First-principles data

Crystal, Symmetry, Theory, E_form [eV per atom]
MgCd2Hg2Te5, R3m, r2SCAN, -0.51
orthorhombic BaLi₃, Pmmm, r2SCAN, 0.04